Computed values

Q: What does transition-state theory on r²SCAN+rVV10 (no better than guessing on published processes) give for the initial uptake of MoCl5 with no inhibitor on bare Mo(110) versus amorphous SiO2 with 4.1 F per nm² (precursor supplied at 10 Pa) (remark: this method missed its lab check on sticking probabilities; first steps on ideal surfaces, not a film's selectivity; one patch of a glass that a learned potential made; the limits are for a further step that takes 1 s or no time; the slab has a lower form; this approach missed its lab check on selectivity; uptake on Mo(110) may be too high)?
A: The lower limit of log10 of the uptake rate on Mo(110) over that on fluorinated SiO2 (250 °C) is 10.7, the lower limit of log10 of the uptake rate on Mo(110) over that on fluorinated SiO2 (400 °C) is 9.4, the lower limit of log10 of the uptake rate on Mo(110) over that on fluorinated SiO2 (550 °C) is 8.6, the upper limit of log10 of the uptake rate on Mo(110) over that on fluorinated SiO2 (250 °C) is 13.8, the upper limit of log10 of the uptake rate on Mo(110) over that on fluorinated SiO2 (400 °C) is 14.8 and the upper limit of log10 of the uptake rate on Mo(110) over that on fluorinated SiO2 (550 °C) is 15.4.